1. LiYbFeF6 (P-1, no. 2): r2SCAN+U principal EFG component V_zz at the Li site -0.048 ×10²¹ V/m², η of the EFG at Li 0.26, magnitude of C_Q(Li) 0.047 MHz, highest ν_NQR(Li) 0.024 MHz, principal EFG component V_zz at the Fe site 15.5 ×10²¹ V/m², η of the EFG at Fe 0.13
2. Y2IrZnC (P4/mmm, no. 123): r2SCAN principal EFG component V_zz at the C site -3.54 ×10²¹ V/m², η of the EFG at C 0.00
3. Zr5Ru4Zn (P4/mmm, no. 123): r2SCAN principal EFG component V_zz at the Zn site 3.34 ×10²¹ V/m², η of the EFG at Zn 0.00, magnitude of C_Q(Zn) 9.84 MHz, highest ν_NQR(Zn) 2.95 MHz
4. LiRhP2O7 (P21, no. 4): r2SCAN principal EFG component V_zz at the Li site 0.147 ×10²¹ V/m², η of the EFG at Li 0.86, magnitude of C_Q(Li) 0.142 MHz, highest ν_NQR(Li) 0.079 MHz, principal EFG component V_zz at the Rh site 3.42 ×10²¹ V/m², η of the EFG at Rh 0.84
5. YMgFe4 (F-43m): r2SCAN principal EFG component V_zz at the Y site 0.00 ×10²¹ V/m², principal EFG component V_zz at the Mg site 0.00 ×10²¹ V/m², principal EFG component V_zz at the Fe site -7.62 ×10²¹ V/m², η of the EFG at Fe 0.00
6. FeCo2AuN (P4/mmm, no. 123): r2SCAN principal EFG component V_zz at the Fe site -4.63 ×10²¹ V/m², η of the EFG at Fe 0.00, principal EFG component V_zz at the Co site 4.36 ×10²¹ V/m², η of the EFG at Co 0.93, magnitude of C_Q(Co) 44.3 MHz, highest ν_NQR(Co) 8.61 MHz
7. CsRbK2I4 (P2/m): r2SCAN+rVV10 principal EFG component V_zz at the Cs site -1.95 ×10²¹ V/m², η of the EFG at Cs 0.59, magnitude of C_Q(Cs) 0.162 MHz, highest ν_NQR(Cs) 0.033 MHz, principal EFG component V_zz at the Rb site -1.09 ×10²¹ V/m², η of the EFG at Rb 0.42
8. MgRhCuGa (Pmmm): r2SCAN principal EFG component V_zz at the Cu site 2.80 ×10²¹ V/m², η of the EFG at Cu 0.13, magnitude of C_Q(Cu) 14.9 MHz, highest ν_NQR(Cu) 7.46 MHz, principal EFG component V_zz at the Ga site -7.21 ×10²¹ V/m², η of the EFG at Ga 0.08
9. SrSbS3 (Pnma): r2SCAN principal EFG component V_zz at the Sr site -2.82 ×10²¹ V/m², η of the EFG at Sr 0.12, magnitude of C_Q(Sr) 20.8 MHz, highest ν_NQR(Sr) 3.46 MHz, principal EFG component V_zz at the Sb site -7.43 ×10²¹ V/m², η of the EFG at Sb 0.04
10. AgNO3 (lunar caustic) (R3c, no. 161): r2SCAN principal EFG component V_zz at the O site 21.5 ×10²¹ V/m², η of the EFG at O 0.78, magnitude of C_Q(O) 13.3 MHz, highest ν_NQR(O) 3.65 MHz
11. SrSn2F11 (Cmmm, no. 65): r2SCAN principal EFG component V_zz at the Sr site -1.02 ×10²¹ V/m², η of the EFG at Sr 0.47, magnitude of C_Q(Sr) 7.53 MHz, highest ν_NQR(Sr) 1.23 MHz, principal EFG component V_zz at the Sn site 19.4 ×10²¹ V/m², η of the EFG at Sn 0.09
12. Ca3In4Al2 (C2/m, no. 12): r2SCAN principal EFG component V_zz at the Al site 1.79 ×10²¹ V/m², η of the EFG at Al 0.09, magnitude of C_Q(Al) 6.34 MHz, highest ν_NQR(Al) 1.90 MHz